Calculations on Ba9Hg2Se9 [I4/mmm] with r2SCAN+rVV10 yield a computed least direct gap of 1.64 eV.